Q: What does r2SCAN+rVV10//rev-vdW-DF2 give for CHOH* dissociation into CH* and OH* on Ru(10$\bar{1}$5) (remark: not checked against measurements)?
A: The reaction energy relative to isolated adsorbed species, without coadsorbate interactions is -1.65 eV.

Q: What does optB88-vdW//rev-vdW-DF2 give for MoO$_2$(CH$_3$)I* dissociation into MoO$_2$I* and CH$_3$* on Mo(321) (remark: this method puts whole depositions too far uphill)?
A: The reaction energy relative to isolated adsorbed species, without coadsorbate interactions is -0.25 eV.